formula  symmetry  method  result  experiment
tetragonal Mg2CoH5  -  r2SCAN meta-GGA  high-frequency relative permittivity 7.02; ε_ion 10.7; optical index n 2.65; birefringence magnitude 0.378; reflectance R (hν < Eg) 0.204; electronic polarisability 10.2 Å³ per formula unit  -
rhombohedral KPrO2  R-3m, no. 166  r2SCAN meta-GGA  high-frequency relative permittivity 3.52; ε_ion 12.9; optical index n 1.88; birefringence magnitude 0.195; reflectance R (hν < Eg) 0.093; electronic polarisability 7.92 Å³ per formula unit  -
β-In(IO3)3  -  r2SCAN and r2SCAN+rVV10  high-frequency relative permittivity 3.94; ε_ion 7.94; optical index n 1.98; birefringence magnitude 0.121; reflectance R (hν < Eg) 0.109; electronic polarisability 22.6 Å³ per formula unit  -
TiOCl  Pmmn  HSE06 hybrid DFT  high-frequency relative permittivity 3.75; optical index n 1.94; birefringence magnitude 0.178; reflectance R (hν < Eg) 0.102; electronic polarisability 5.86 Å³ per formula unit  -
monoclinic Ta2O5  Cm, no. 8  HSE06 hybrid DFT  high-frequency relative permittivity 4.48; optical index n 2.12; birefringence magnitude 0.178; reflectance R (hν < Eg) 0.128; electronic polarisability 11.5 Å³ per formula unit  Ta2O5 (phase not stated): electronic permittivity 4.84 (from refractive index squared), refractive index 2.28 (at 400 nm)
monoclinic Ta2VO6  C2/m, no. 12  HSE06 hybrid DFT  high-frequency relative permittivity 4.14; optical index n 2.03; birefringence magnitude 0.146; reflectance R (hν < Eg) 0.116; electronic polarisability 13.8 Å³ per formula unit  -
monoclinic LaYO3  C2, no. 5  HSE06 hybrid DFT  high-frequency relative permittivity 3.66; optical index n 1.91; birefringence magnitude 0.004; reflectance R (hν < Eg) 0.098; electronic polarisability 9.33 Å³ per formula unit  -
monoclinic MgV2O2F8  C2/m, no. 12  r2SCAN and r2SCAN+rVV10  high-frequency relative permittivity 2.30; ε_ion 2.31; optical index n 1.52; birefringence magnitude 0.057; reflectance R (hν < Eg) 0.042; electronic polarisability 12.9 Å³ per formula unit  -